Calculated properties

monoclinic hafnia in P2_1/c, Ni_i defect, charge +1, spin 1/2, about Ci symmetry, nucleus: Hf with 7 O at 2.08 to 2.24 Å and 1 Ni at 2.48 Å, 2.48 Å from the atom with the most spin, mean of 2 alike | PBEsol on HSE06 geometries (remark: hardly checked against measurements for such a metal; the isotropic part lacks core polarization) | isotropic ¹⁷⁷Hf hyperfine coupling a -6.99 MHz | axial ¹⁷⁷Hf hyperfine coupling b (A∥ = a + 2b) -0.47 MHz